Simulation summary

| formula | space group | case | theory | remark | result |
|---|---|---|---|---|---|
| orthorhombic LuLaO3 | Pnma, orthorhombic | S incorporated on the O sublattice (S_O) (4-fold site), 1-in-24 replacement | HSE06 | - | lattice constant a 5.975 angstrom; unit cell dimension b 8.659 angstrom; c 5.844 angstrom; mean distance between the dopant and its 4 nearest neighbours 2.647 angstrom; relative variation of the volume per atom 3.040 % |
| Au5La4Ca | - | (110)-cut slab, approximately 10 Å thick, {110} in cubic notation, with yttrium replacing the outermost calcium | GGA-PBEsol | - | ⟨dNN⟩ 3.013 angstrom; out-of-plane distance between the outermost atoms 8.112 angstrom; nearest-neighbor distance between a substituted site and the rest of the film 2.889 angstrom |
| monoclinic SnSi3C2Ge2 | C2, monoclinic | neutral vacancy on the Sn sublattice (V_Sn), 32-atom cell, μi = μi(pure element) | r2SCAN+D3(BJ)+SOC | doubtful: it includes the strain energy of another functional's geometry | formation enthalpy 2.38 eV |
| Zr6N5 | C2/m | (110) surface, 4.6 Å film | GGA-PBEsol | - | electronic DOS in a window of about ±0.2 eV centered on the Fermi energy 0.701 states/eV per atom |